According to PBEsol, the band of the rock of CH3 bonded to three Ru (the higher in wavenumber of 2 such; one mode per cell) at the reacting site after the step AlMe3 → AlMe2* + Me* on Ru(0001) with 0.25 ML of O in hcp hollows, (2×2) (1.0 nm² surface cell) (remark: such values missed their lab check in r2SCAN+rVV10; the product may have lower forms) has a harmonic frequency ω of 676 cm^-1.
At the BEEF-vdW on rev-vdW-DF2 geometries level, an ordered monolayer of the thiol C10H5F17S (R-SH → RS* + ½ H2, R = 1H,1H,2H,2H-perfluorodecyl) on bare tetragonal W2N(001), of the β-Mo2N type (2.18 molecules per nm², 2 per cell) (remark: not checked against measurements) shows a work function of the unfunctionalized surface of 4.18 eV.
At the ωB97M-V/SMD//B3LYP-D4 with 12 explicit outer waters level, aqueous [Pt(C2HO4)(H2O)3]⁺ (square planar, singlet, ligand bound by 1 carboxyl O, protonated at carboxyl O; ligand, in any protonation state: oxalate) shows a total IAO charge on the outer water molecules of 0.41 e.
According to ωB97M-V/SMD//B3LYP-D4, the aqueous cleavage of the Si-O bond of Si(OH)3-OH by acid hydrolysis with H3O⁺ (4 further explicit waters, etchant at 1 mol/L, associative path) (remark: this method missed its lab check; probably too high, as the hydronium must stay beside the bond) has a reactant complex (RC) electronic energy relative to infinitely separated reactants of -43.5 kJ/mol, an E_elec rel. to isolated reactants (TS1, Si-O formation/H transfer) of 4.9 kJ/mol, an E_el(adduct intermediate) − E_el(separated reactants) of -7.3 kJ/mol, a relative electronic energy of TS2 (Si–O scission with 2 H transfers, separated reactants = 0) of 1.4 kJ/mol and an electronic energy of the post-reactive complex measured from the reactants at infinite separation of -42.7 kJ/mol.
According to BEEF-vdW on rescaled rev-vdW-DF2 geometries, O occupying an interstitial site under the N-terminated (101̄1) surface of epsilon-TaN (weakest-bound of 8 O_ads per cell (9.5 nm⁻²) taken to its lowest-energy site with depth between 2.15 and 4.3 Å, the rest remaining O_ads) (remark: the same calculation in rev-vdW-DF2 missed its lab check on pure metals; the layer reconstructs the surface, and other reconstructions may be lower; a whole plane shifted sideways, so it may depend on the slab's size; metastable, as a structure with a displaced host atom lies lower; reference state: metastable, as a structure with a displaced host atom lies lower) has an energy relative to adsorbed O of 1.78 eV.
At the r2SCAN level, a Zn atom (bonded to 4 O; 3.45 Å from the defect) at interstitial H (charge +1; as a hydroxyl; nearest metals Ga at 2.5 Å, Zn at 2.6 Å, Zn at 2.7 Å, Ga at 2.8 Å and Zn at 3.0 Å) in amorphous Ga-Zn oxide (Ga:Zn = 1:2) (remark: such values missed their lab check; a learned potential made the glass; includes a lasting rearrangement of the glass) shows an electric quadrupole interaction constant C_Q(⁶⁷Zn) of -16.8 MHz and an electric-field-gradient (EFG) asymmetry η of 0.14.
According to HSE06, indium incorporated on the tin sublattice adjacent to fluorine incorporated on the oxygen sublattice (In_{Sn}–F_{O}) in rutile SnO₂ (ground-state structure at each charge state q) (remark: the supercell may bias an open shell's anisotropy; not checked against measurements) has a strain derivative of the defect formation energy, dE_f/dε, for biaxial tension in the (001) plane, q = +1, E_F at the VBM of -75 meV/% and a linear coefficient of E_f(ε) for uniaxial stress in the [100] direction, ε > 0 in tension, charge state +1, ε_F at the VBM of -16 meV/%.
At the HSE06 level, cerium incorporated on the molybdenum sublattice (Ce_{Mo}) in 3R-MoS₂ (#160) (remark: a lower state may be missing; a further charge may be stable; not checked against measurements) shows a highest stable defect charge state of 0.00 e.
At the r2SCAN level, an interstitial hydrogen atom adjacent to fluorine incorporated on the oxygen sublattice (Hᵢ–F_{O}) in rhombohedral perovskite LaAlO₃ (charge 0, C1 symmetry, atom: the defect's F, with 1 Al, 1 H and 2 La as neighbours) shows a maximum eigenvalue of the atom's 3×3 on-site Hessian block (all other atoms frozen) of 13.8 eV/Å², an on-site force constant along the intermediate principal axis (all other atoms fixed) of 11.3 eV/Å² and an on-site IFC (softest axis, other atoms fixed) of 7.27 eV/Å².
According to LAK on r2SCAN geometries, a Zn atom (bonded to 4 O; 3.73 Å from the defect) at an O vacancy (charge 0; the missing O was bonded to 1 In and 2 Ga; nearest metals Ga at 1.5 Å, Ga at 1.8 Å, In at 2.9 Å, In at 2.9 Å and Zn at 3.2 Å) in amorphous In-Ga-Zn-O (In:Ga:Zn = 1:2:1) (remark: such values missed their lab check; a learned potential made the glass) has an electric quadrupole interaction constant C_Q(⁶⁷Zn) of 26.0 MHz.
According to HSE06, Ti on Ga's site in zinc-blende GaP (F-43m) (net spin 0 μB at charge +1 and 1 μB at charge 0) (remark: such barriers missed their lab check, and real ones can be far lower) has a classical barrier to hole trapping by the defect in charge state 0, from configuration-coordinate curves of 0.29 eV and a Marcus barrier for valence-band hole capture by the 0 charge state of 0.27 eV.
At the r2SCAN+rVV10 level, a surface Si atom (bonded to F and Si, and to O and Ru of the adsorbate; 0.8 Å below the adsorbate-free surface's top heavy atom) beside reacted RuO4 (split into O2Ru (on Si) and 2 × O (on Si)) on F-terminated Si(100)-(2×1) (one F per dimer atom) (θ = 0.85 nm⁻²) (remark: other products may be lower) shows a d(Si–F) of 1.59 Å, an internuclear distance of the silicon-silicon bond of 2.36 Å, a bond length between surface Si and adsorbate O of 1.62 Å and a bond length between surface Si and adsorbate Ru of 2.33 Å.
According to HSE06, O vacancy near the amorphous Y₂O₃/amorphous SiO₂ interface (within a-Y₂O₃, 2.7 Å beyond interface 1, first shell of 4 Y) (remark: one site in one model; this method missed its lab check) has an a_iso (89Y, atom with the most spin, q = +1) of -64.0 MHz.
At the RPBE//r2SCAN+rVV10 level, the reaction AlCl3(g) + NH2* → NH(AlCl2)* + HCl(g) (exchange with a surface group; the two bonds swap partners) at a surface Al atom on otherwise H-terminated AlN(0001) (H on 3 of every 4 surface atoms, including a neighbouring Al, 1.00 nm² slab cell) (remark: not checked against measurements; the surface rearranged as it relaxed) shows a reaction energy from separated reactants to separated products of 0.10 eV.
According to binary-encounter-Bethe (BEB) theory on G0W0 levels//ωB97X-D3(BJ), gaseous SiH2(C2H4) (name: (ethylene)dihydridosilicon) (remark: this method missed its lab check) has a peak total electron-impact ionisation cross-section of 10.1 Å².
According to HSE06-D3(BJ)//r2SCAN+rVV10, the reaction O-H* + In(NMe2)3 → O-In(NMe2)2* + HNMe2 (first ligand exchange) on SiO₂(101) (α-cristobalite, 4.9 single silanols/nm²) (cell area 1.63 nm²) (remark: not checked against measurements; other bonds change too) has a reaction energy from separated reactants to separated products of -2.48 eV, an energy of the adsorbed products relative to the separated reactants, prior to desorption of -3.39 eV and an energy required to desorb the gaseous product of 0.92 eV.
According to PBEsol, the band of the O-H stretch of hydrogen-bonded OH bonded to two Hf (2 modes per cell) at the reacting site before the step O-H* + SiH3(NSi2H6) → O-SiH3* + disilazane on hydroxylated monoclinic HfO2(-111), with 2.3 terminal OH and 2.3 bridging OH per nm² (1.3 nm² cell) (remark: not checked against measurements) has an IR intensity per cell from the dynamic dipole normal to the surface of 93 km/mol.
According to HSE06, Ga vacancy point defect near the junction of GaN(0001) and Al₀.₂₅Ga₀.₇₅N lattice-coherent with it in the plane (4.2 Å deep in GaN from interface 2, the N-polar (0001̄) face of GaN in contact with Al₀.₂₅Ga₀.₇₅N, 4-fold N coordinated) (remark: one site in one model; shallow levels aren't counted; the defect moves or rebonds away from this site; includes a wider rearrangement of the stack) has a lowest-energy charge state with the Fermi level at the GaN valence band edge of 4 e and a stable charge state for the Fermi level at the GaN conduction band minimum of -3 e.
According to r2SCAN ΔSCF on r2SCAN+rVV10 geometries, an F atom (in F5W; bonded to W; F-W 1.88 Å) of the adsorbed product of the step WF6 → WF5* + F* on bare Al(111) (coverage 0.91 per nm²) (remark: its lab check passed, but had no case like this; the product may have lower forms) has an E_B(F 1s) (E_F = 0, calibrated to one experimental line) of 683.83 eV.
At the r2SCAN+rVV10 level, the reaction H(g) → H(surface) on clean Rh(100) surface after uptake of 20.9 H atoms/nm² (1.15 nm² supercell) (remark: this method missed its lab check; its electronic state is in doubt; r2SCAN+rVV10's magnetism here may be an artefact) shows a coverage-averaged reaction energy, 0 → this coverage of -2.88 eV.
According to optB88-vdW//rev-vdW-DF2, CoCl adsorbed on Co/Si-terminated CoSi(100) precovered with 15.4 H per nm² (1.17 nm² cell) (remark: the same calculation in rev-vdW-DF2 missed its lab check on clean surfaces; the program warned about an electronic state) has a formation energy w.r.t. Co(s) + HCl(g) + H₂(g) of -0.55 eV and a ΔΔE_ads vs. clean surface (positive = weaker binding) of 0.37 eV.
At the transition-state theory on r2SCAN+rVV10 level, Cu/Au(100) (single adatom) (remark: this method missed its lab check on barriers; the prefactor is assumed, and may be tenfold off) shows a single-path rate of place exchange between adatom and surface atom at 25 °C of 1.8e+07 s⁻¹, a single-path rate of place exchange between adatom and surface atom at 100 °C of 2.2e+08 s⁻¹, a single-path rate of place exchange between adatom and surface atom at 250 °C of 3.7e+09 s⁻¹ and a single-path rate of place exchange between adatom and surface atom at 400 °C of 1.8e+10 s⁻¹.
According to HSE06 on r2SCAN geometries, an O atom (bonded to 3 In and 1 Ga at 1.89 to 2.33 Å) in amorphous ternary oxide containing indium and gallium in a mole ratio of 2 to 1 (non-defective cell, melt-quench realization 4) (remark: such values missed their lab check; a learned potential made the glass) has a ¹⁷O QCC (C_Q) of 3.22 MHz.
According to r2SCAN, Pt on Zr's site in ZrSi2 (Cmcm) has a q_Bader(Pt) of -1.60 e, a μ(Pt) of 0 Bohr magnetons, a relaxation volume ΔV_rel of 1.7 Å3 and a closest Pt-Si contact of 2.30 Å.